Computed values

half-Heusler TiNiSb by PBEsol → calculated VBM–CBM gap 0.00 eV